First-principles data

According to HSE06, RbCs3TeHI (I4mm) has a highest Gamma-point phonon wavenumber of the calculated cell of 607.7 cm⁻¹ and an energy relative to the composition-weighted average of Cs4TeHI and Rb4TeHI in their I4mm forms of 17.91 meV per atom.
According to MACE-MPA-0 (machine-learned potential), Sn2Cs2PSb (P3m1) has a heat of formation of -0.32 eV per atom.
At the PET-OMat-S (machine-learned potential) level, lithium indium telluride (P3m1) shows a min. optical phonon freq. at Γ (imag. as negative) of 34.09 cm⁻¹.
At the r2SCAN+D3(BJ)-ATM level, SnCaAs2 (I-42d) (remark: doubtful) shows an εs of 16.2.
At the vdW-DF3-opt2 level, Nb2MoN3 (P63/mmc) shows a density of states within about 0.4 eV of the Fermi energy of 0.386 states/eV per atom.
At the HSE06 level, AlFeGe (P4/nmm) (+2.25% shear, axes [110] and [001]) shows a density of states within about 0.2 eV of the Fermi energy of 0.307 states/eV per atom, a strain energy of 1.538 meV per atom and a shear stress τ of 1.556 GPa.
At the LMBJ level, ZnCd2BeSe4 (R3m) shows a CBM effective mass of 0.20 m0.
According to MS-PBEl, Si2SnGe (Cc) has a computed min. direct gap of 0.864 eV.